First-principles data

Within DFT (r2SCAN), Sc2Co3Sn [P63/mmc] is found to have a Co quadrupolar coupling constant CQ (absolute value) of 6.54 MHz and a highest zero-field quadrupole resonance frequency of the Co nuclei of 1.34 MHz.

Within r²SCAN+U, Cs2LiNpBr6 [#225] is found to have a volume per atom of 36 Å3/atom.

Nd4Al2O9 [#14] was studied in DFT (r2SCAN), where its E_form equals -3.6 eV/atom.

Rb3KAu6S5 [#157] was studied in r²SCAN+rVV10, where its K quadrupolar coupling constant CQ (absolute value) equals 2.06 MHz and its highest zero-field quadrupole resonance frequency of the K nuclei equals 1.03 MHz.

Within r²SCAN+rVV10, K2Au2SnS4 [#2] is found to have a Sn-site Vzz of -4.71 ×10²¹ V/m² and a (Vxx − Vyy)/Vzz at the Sn site of 0.63.

AgSe2O5 [#60] was studied in DFT (r2SCAN), where its avg. Bader charge (Ag) equals 1.12 e, its avg. Bader charge (Se) equals 2.07 e and its avg. Bader charge (O) equals -1.05 e.

Within DFT (r2SCAN), Y2Cu4Zn3Al [#115] is found to have an E_form of -0.3 eV/atom.

Within DFT (r2SCAN), Ni2RuZnN [P4/mmm] is found to have a nickel site moment of 0.06 Bohr magnetons and a ruthenium site moment of 0.12 Bohr magnetons.

VMoNi4 [#12] was studied in DFT (r2SCAN), where its E_form equals -0.1 eV/atom.

Within r²SCAN+U, SrFe3O(PO4)3 [#11] is found to have a modulus of rigidity (G) of 45.1 GPa, a Young modulus of 117 GPa, a Poisson's ratio of 0.29, a ρ_calc of 3.74 g cm⁻³, a K of 87.9 GPa and a universal anisotropic index of 0.81.

La2Mg4PdCu [Amm2] was studied in DFT (r2SCAN), where its Drude plasma energy ħΩ_p equals 3.04 eV, its root mean square (RMS) electron velocity on the Fermi surface equals 4.21 ×10⁵ m/s, its ρ0 × λ equals 23.9 ×10⁻¹⁶ Ω m², its smallest intraband plasma frequency equals 2.45 eV, its maximum plasma frequency equals 3.90 eV and its product of resistivity and electron mean free path along the most favourable axis equals 15.2 ×10⁻¹⁶ Ω m².

Within DFT (r2SCAN), Sr4CuZnW2O12 [#83] is found to have a magnetic moment per atom of 0.0 Bohr magnetons per atom.

Within DFT (r2SCAN), La2Ir4CuSn3 [P-4m2] is found to have an Im ε_inter at ħω = 0.5 eV of 55, an Im ε_inter at ħω = 0.75 eV of 34, an Im ε_inter at ħω = 1 eV of 24, an Im ε_inter at ħω = 1.25 eV of 31, an Im ε_inter at ħω = 1.5 eV of 28 and an Im ε_inter at ħω = 2 eV of 17.

Within r²SCAN+rVV10, KCaScBr6 [#163] is found to have a 3p orbital population per K atom (occupied states) of 6.0, a band center ε_3p − E_VBM of occupied K states of -11.63 eV, a 3d orbital population per Sc atom (occupied states) of 1.5, a 4p orbital population per Br atom (occupied states) of 5.6 and a band center ε_4p − E_VBM of occupied Br states of -1.13 eV.

V12Ga3P [Pmmm] was studied in DFT (r2SCAN), where its calculated electronic band gap equals 0.0 eV.

Within r²SCAN+rVV10 shifted to the HSE06 gap, CsTlSiS3 [#2] is found to have a static refractive index n(0) of 2.18, an ion-clamped dielectric constant of 4.75, an optical constant n at 589 nm of 2.29, a birefringence Δn at long wavelengths of 0.148, a refractive-index anisotropy at 589 nm of 0.170 and a constringence of 15.